First-principles data

- MoS2 (2H polytype, P63/mmc) containing 7.7×10²⁰ Re atoms per cm³ on 4.17% of its Mo lattice sites, bulk layered crystal, periodic array of neutral dopants, at the undoped r2SCAN+rVV10 lattice, no spin-orbit coupling: TASK on r2SCAN+rVV10 geometries (remark: not checked against measurements) energy of the conduction valley at K relative to the valley between Γ and K (undoped host) -0.072 eV, change on doping in the energy of the conduction valley at K relative to the valley between Γ and K -0.008 eV